* CoNi7B4 (space group Cmm2): PBEsol+SOC near-Fermi-level density of states (DOS, window half-width ≈ 0.4 eV) 0.729 states/eV per atom, maximum local spin moment 0.555 Bohr magnetons, maximum on-site orbital magnetic moment (absolute value) 0.017 Bohr magnetons
* C<sub>10</sub>H<sub>8</sub>Cl<sub>2</sub>AgI<sub>2</sub>N<sub>2</sub> (space group #2), under biaxial strain of -3.6% in the (001) plane, other dimensions fixed: rVV10 near-Fermi-level density of states (DOS, window half-width ≈ 0.4 eV) 0.115 states/eV per atom, total energy per atom referenced to zero strain 4.834 meV per atom, avg. in-plane stress (+ = tension) -1.825 GPa
* Fe-Rh-Mn-Ni compound Fe<sub>8</sub>Rh<sub>3</sub>Mn<sub>2</sub>Ni<sub>3</sub> (space group #38): GGA-PBEsol (remark: doubtful) near-Fermi-level density of states (DOS, window half-width ≈ 0.4 eV) 1.165 states/eV per atom, spin polarization near E<sub>F</sub> -1.04 %, maximum local spin moment 2.509 Bohr magnetons
* ZrNiGe (zirconium nickel germanide) (space group #62): GGA-PBEsol near-Fermi-level density of states (DOS, window half-width ≈ 0.4 eV) 0.482 states/eV per atom
* Nb-Pt-Zn compound NbPt<sub>6</sub>Zn (space group #123): r²SCAN near-Fermi-level density of states (DOS, window half-width ≈ 0.4 eV) 0.475 states/eV per atom
* titanium(IV) selenide (space group #205): GFN1-xTB (tight binding) near-Fermi-level density of states (DOS, window half-width ≈ 0.4 eV) 2.384 states/eV per atom, arithmetic mean of the Voigt and Reuss shear moduli 39.26 GPa, aggregate Young's modulus Y (VRH) 100.5 GPa, Poisson's ratio from the Hill-averaged bulk and shear moduli 0.279, polycrystalline longitudinal sound velocity 4.636 km s⁻¹, aggregate shear-wave velocity V<sub>S</sub> 2.565 km s⁻¹
* Bi<sub>3</sub>S<sub>3</sub>Te<sub>2</sub> (space group #139): r²SCAN-L near-Fermi-level density of states (DOS, window half-width ≈ 0.4 eV) 0.498 states/eV per atom
* TaWSSe<sub>3</sub> (space group #164), P = 8 GPa: HSE06+D3(BJ) near-Fermi-level density of states (DOS, window half-width ≈ 0.4 eV) 0.285 states/eV per atom